Simulation summary

gaseous Mo(MeCp)(NO), name: (methylcyclopentadienyl)(nitrosyl)molybdenum by CCSD(T)//ωB97X-D3(BJ) (remark: not checked against measurements) -> anion vertical detachment energy 1.71 eV
gaseous Pt(OH)(Me-amd), name: (N,N'-dimethylacetamidinato)(hydroxo)platinum by ωB97M-V//ωB97X-D3(BJ) (remark: not checked against measurements; spin-contaminated) -> VDE of the rearranged anion 2.76 eV
gaseous HfCl4(NCMe), name: (acetonitrile)tetrachlorohafnium by ωB97M-V//ωB97X-D3(BJ) (remark: not checked against measurements) -> VDE of the rearranged anion 3.58 eV
gaseous SeH(hmds), name: (bis(trimethylsilyl)amido)hydridoselenium by ωB97M-V//ωB97X-D3(BJ) (remark: not checked against measurements; spin-contaminated) -> anion vertical detachment energy 2.75 eV
gaseous BCl2(NEt2), name: dichloro(diethylamino)borane by CCSD(T)//ωB97X-D3(BJ) (remark: not checked against measurements; the ion is at best metastable) -> anion vertical detachment energy 0.58 eV
gaseous MnCp(CO)2(CNMe), name: dicarbonyl(cyclopentadienyl)(methyl isocyanide)manganese by B2GP-PLYP-D3(BJ)//ωB97X-D3(BJ) (remark: not checked against measurements; spin-contaminated; the ion is at best metastable) -> anion vertical detachment energy 0.51 eV
gaseous ZnMe2(SMe2), name: (dimethyl sulfide)dimethylzinc by CCSD(T)//ωB97X-D3(BJ) (remark: not checked against measurements; the ion is at best metastable) -> VDE of the anion (dissociated into weakly bound fragments) 3.59 eV
gaseous AlCl2(dmae), name: dichloro(2-dimethylaminoethoxo)aluminium by CCSD(T)//ωB97X-D3(BJ) (remark: not checked against measurements; the ion is at best metastable) -> anion vertical detachment energy 1.50 eV